Calculated properties

| Crystal | Symmetry | Theory | Remark | Heat of formation [eV/atom] |
|---|---|---|---|---|
| tetragonal La2AgPbSb4 | P-4m2, no. 115 | PBE | - | -0.64 |
| tetragonal PbSi4C5 | I-4m2, no. 119 | AM05 | doubtful: it includes the strain energy of another functional's geometry | 0.20 |
| trigonal CaAl2Si2 | P-3m1, no. 164 | PET-OMat-S (machine-learned potential) | - | -0.29 |
| CuPt-ordered In2AsSb | - | PET-MAD-S 1.6 (machine-learned potential) | - | -0.28 |
| hexagonal LiAgF2 | P6_3/mmc, no. 194 | SevenNet-0 (machine-learned potential) | - | -1.92 |
| stannite Cu2MnSnSe4 | - | PBE | - | -0.33 |
| hexagonal Ti3Mo3SiGe2 | P-62m, no. 189 | PBE | - | -0.51 |
| cubic Hf4Co7Ge6 | Im-3m, no. 229 | PBEsol | - | -0.67 |
| tetragonal NbZrSn2O8 | P-4m2, no. 115 | optB88-vdW | doubtful: it includes the strain energy of another functional's geometry | -2.55 |
| rhombohedral Mg2CuZnO4 | R3m, no. 160 | WC | - | -1.91 |
| rhombohedral PdSnSb2 | R3m, no. 160 | LAK | doubtful: it includes the strain energy of another functional's geometry | -0.02 |
| monoclinic Sr2CdTeO6 | C2/m, no. 12 | PBEsol | - | -2.05 |
| trigonal Cu2HgSiO4 | P-3m1, no. 164 | r²SCAN | doubtful: it includes the strain energy of another functional's geometry | -0.62 |
| rhombohedral NaCd4As3 | R-3m, no. 166 | r²SCAN | - | -0.32 |
| trigonal HgCd2S2Se | P3m1, no. 156 | PBEsol | - | -0.48 |
| trigonal Re4Se3Te5 | P3m1, no. 156 | rev-vdW-DF2 | - | 0.13 |
| B20 CoGe | - | LAK | - | 0.17 |
| hexagonal HgZnTe2 | P6_3mc, no. 186 | PBEsol | - | -0.25 |
| Ge3SO6 | P21/m | PBEsol | doubtful: it includes the strain energy of another functional's geometry | -1.24 |
| GeAl2HfO6 | P4/mmm | MACE-MPA-0 (machine-learned potential) | - | -2.50 |
| monoclinic Mg2SnGeN4 | Pc, no. 7 | PET-MAD-S 1.6 (machine-learned potential) | - | -0.64 |
| trigonal SnGeSi2O8 | P3m1, no. 156 | PBEsol | - | -2.12 |
| orthorhombic In3P2As | C222_1, no. 20 | PET-OMat-S (machine-learned potential) | - | -0.23 |
| monoclinic Sr3CdFe2O6 | C2/m, no. 12 | PW91 | - | -2.06 |
| tetragonal MnIrGa2 | P4/mmm, no. 123 | PET-OMat-S (machine-learned potential) | - | -0.23 |
| trigonal Li2BaMgP2O8 | P-3, no. 147 | SevenNet-0 (machine-learned potential) | - | -2.66 |
| cubic ZrNbN2 | Fd-3m, no. 227 | PET-MAD-S 1.6 (machine-learned potential) | - | -1.54 |
| tetragonal ScInN2 | P4/mmm, no. 123 | WC | - | -0.90 |
| AgZn2Sn | F-43m | PBEsol | - | 0.17 |
| cubic LiLu4ScS8 | F-43m, no. 216 | PBEsol | - | -1.94 |
| orthorhombic Co2GeSi | Pmn2_1, no. 31 | WC | doubtful: it includes the strain energy of another functional's geometry | -0.42 |
| PtCu5Al6 | Pmmm | r²SCAN | - | -0.34 |